First-principles data

0.25 ML O(hcp)/Ru(0001)-(2×2), C atom (in CH3; bonded to 3 H, and to Ru of the surface) of the adsorbed product of the step Pt(MeCp)Me3 → Pt(MeCp)Me2* + Me*, coverage 0.99 per nm²
functional: r²SCAN ΔSCF on r²SCAN+rVV10 geometries
remark: its lab check passed, but had no case like this; the product may have lower forms
core-level C 1s binding energy (from the Fermi level, calibrated to one measured line): 282.54 eV

SiO2(101) (α-cristobalite, single SiOH: 4.9 nm⁻²), C atom (in a molecule with no bond to the surface; bonded to O and Co; one of 2 alike) of intact adsorbed CoCp(CO)2, coverage 0.61 per nm²
functional: r²SCAN ΔSCF on r²SCAN+rVV10 geometries
remark: its lab check passed, but had no case like this
core-level C 1s binding energy (from the vacuum level of the adsorbate-free surface, calibrated to one measured line): 293.20 eV

p(2×2) asymmetric-dimer reconstruction of clean Si(100), C atom (in C4H10Al; bonded to 3 H and C; one of 2 alike) of reacted AlEt3 (split into C4H10Al (on Si) and C2H5 (on Si)), coverage 0.85 per nm²
functional: PBEsol ΔSCF on r²SCAN+rVV10 geometries
remark: its lab check passed, but had no case like this; other products may be lower
core-level C 1s binding energy (from the vacuum level of the adsorbate-free surface, calibrated to one measured line): 289.43 eV

am-InGaZnO4 with a surface OH concentration of 6.9 per nm², C atom (in C6H18HfN3; bonded to 3 H and N; C-N 1.45 Å; one of 5 alike) of the adsorbed product of the step O-H* + Hf(NMe2)4 → O-Hf(NMe2)3* + HNMe2, coverage 0.86 per nm²
functional: r²SCAN ΔSCF on r²SCAN+rVV10 geometries
remark: its lab check passed, but had no case like this; one small patch, and a learned potential made the glass; the surface is metastable, as it has a lower form; the product may have lower forms
core-level C 1s binding energy (from the vacuum level of the adsorbate-free surface, calibrated to one measured line): 289.98 eV